When monoclinic Ba₈In₂Ga [C2/m, monoclinic] is calculated with r2SCAN, the E_f is -0.34 eV/atom.

When orthorhombic LaMoO₃ [Pnma, orthorhombic] (temperature: 300) is calculated with r2SCAN+U, the 4-phonon to total scattering rate ratio τ_4ph⁻¹/τ_tot⁻¹ for heat-carrying modes (phonon BTE, r2SCAN+U, 300 K) is 7.6 % and the r2SCAN+U BTE phonon MFP at 50% thermal conductivity accumulation at 300 K is 46.2 nm.

When orthorhombic FeSiB [Cmcm, orthorhombic] (treated as non-magnetic) is calculated with r2SCAN, the theoretical density is 5.66 g/cm³, the cohesive energy of the solid is 5.03 eV/atom and the N(EF) is 0.551 per eV per atom.

We ran r2SCAN on TiNi6Si [P4/mmm] and found that its calculated Eg is 0.00 eV.

When the (201) facet of monoclinic Sc₈RuAg₂ [C2/m, monoclinic] is calculated with r2SCAN, the surface energy γ is 1.38 J/m².

When the (101) facet of orthorhombic Ti₃GeO₈ [C222, orthorhombic] is calculated with r2SCAN, the ionization potential (IP) is 7.43 eV.

We ran r2SCAN+U on triclinic Li₂NiTi₄O₄(PO₄)₄ [P1̄, triclinic] and found that its theoretical density is 3.44 g/cm³ and its energy above the convex hull of competing phases is 7 meV per atom.

We ran derived from Eliashberg theory (on r2SCAN's linear response, with PBEsol's spin-orbit correction) on orthorhombic Sc₃SbTe₂ [Immm, orthorhombic] and found that its pair-breaking current density in the absence of defects is 1.11 MA/cm².

We ran PBEsol on rhombohedral HfZrN₂ [R3̄m, rhombohedral] and found that its mean atomic volume is 11.6 Å³ per atom.

When rhombohedral Y₄In₃ [R3̄, rhombohedral] is calculated with r2SCAN, the magnetization M is 0.00 Bohr magnetons per atom.

When cubic Cu₃GeH [Pm3̄m, cubic] is calculated with r2SCAN+rVV10, the calculated Eg is 0.00 eV.

We ran isotropic Eliashberg theory in r2SCAN on hexagonal YZrNi₂P₂ [P6₃/mmc, hexagonal] and found that its Tc (isotropic Migdal–Eliashberg) is 0.0 K.

When hexagonal V₂RuC [P6₃/mmc, hexagonal] is calculated with anisotropic Eliashberg theory in r2SCAN, the anisotropic Migdal–Eliashberg critical temperature Tc calculated with r²SCAN is 5.7 K.

We ran G0W0@r2SCAN on tetragonal SrSc₂ [I4/mmm, tetragonal] (start: r²SCAN) and found that its excited-electron lifetime at 2 eV from one-shot GW is 2.36 fs, its G0W0 electron inelastic mean free path at 2 eV is 0.4 nm, its inelastic lifetime τ of 2 eV holes in the G0W0 approximation is 1.4 fs, its hole IMFP at 2 eV (G0W0) is 0.7 nm and its G0W0 electron inelastic mean free path at 5 eV is 0.2 nm.

When tetragonal Ag₂ZnGeTe₄ [I4̄, tetragonal] is calculated with r2SCAN's bands fitted to HSE06's (with spin-orbit coupling), the bandgap of the input band structure (HSE06 with SOC) is 0.68 eV.

When orthorhombic NdB [Cmcm, orthorhombic] is calculated with r2SCAN, the theoretical density is 6.18 g/cm³, the energy above the convex hull of competing phases is 21 meV per atom and the N(EF) is 0.72 per eV per atom.

When trigonal BiCuTe₂ [P3m1, trigonal] is calculated with r2SCAN, the mean atomic volume is 29.6 Å³ per atom.

We ran r2SCAN on Th3SnC [Cmcm] and found that its theoretical density is 10.46 g/cm³, its energy above the convex hull of competing phases is 30 meV per atom, its cohesive energy of the solid is 6.23 eV/atom and its N(EF) is 0.74 per eV per atom.

We ran r2SCAN on cubic MgZn₃S₄ [P4̄3m, cubic] and found that its K0 is 73 GPa.

We ran r2SCAN on the (101̄) facet of monoclinic Hf₄ON [P2₁/c, monoclinic] and found that its surface energy γ is 2.19 J/m².

When SrYGa3O7 [Cmm2] (element: O, site: O1) is calculated with the Bethe-Salpeter equation for an X-ray absorption spectrum (on r2SCAN's bands), the O K-edge XANES first-peak cross section (BSE) is 1.46 Mb.

When triclinic Na₃BiO(OH)₄·2H₂O [P1̄, triclinic] is calculated with r2SCAN+rVV10, the lowest zone-center optical phonon frequency is 35 cm^-1 and the highest Γ-point phonon frequency including LO–TO splitting is 3762 cm^-1.

When orthorhombic HoPt [Pnma, orthorhombic] is calculated with r2SCAN (remark: 4f moments left out), the magnetization M is 0.00 Bohr magnetons per atom.

We ran derived from AMSET without the carriers' screening of phonons (r2SCAN's bands fitted to HSE06's, with spin-orbit coupling), and from the phonons' Boltzmann equation (r2SCAN) on monoclinic BaSe₂S [P2₁, monoclinic] (temperature: 300) and found that its peak n-type ZT at 900 K with the lattice thermal conductivity scaled from 300 K is 0.764.

We ran r2SCAN on trigonal CeCdIn [P3̄m1, trigonal] and found that its magnetization M is 0.00 Bohr magnetons per atom.

We ran r2SCAN on the (10-1) surface of Fe8Al2Si [C2/m] and found that its surface energy γ is 2.17 J/m².

We ran r2SCAN, from the optical spectrum on orthorhombic Sc₃Ni₂Zn₉ [Immm, orthorhombic] and found that its free-carrier plasma frequency ωp is 4.14 eV.

When LaNb7O12 [P21/c] is calculated with r2SCAN, the high-frequency dielectric constant ε∞ (r2SCAN) is 9.87.

When ScHf2N3 [P-3m1] is calculated with isotropic Eliashberg theory in r2SCAN, the Tc (isotropic Migdal–Eliashberg) is 4.1 K.

We ran r2SCAN on monoclinic Gd₂Fe₁₂P₇ [Pm, monoclinic] (remark: the magnetic order is undecided) and found that its magnetization M is 0.45 Bohr magnetons per atom.

When cubic Na₇Tl [Fm3̄m, cubic] is calculated with r2SCAN, the theoretical density is 2.28 g/cm³, the energy above the convex hull of competing phases is 25 meV per atom, the cohesive energy of the solid is 1.23 eV/atom and the N(EF) is 0.36 per eV per atom.

When monoclinic Nb₂Se₃ [P2₁/m, monoclinic] is calculated with r2SCAN, the K0 is 71 GPa.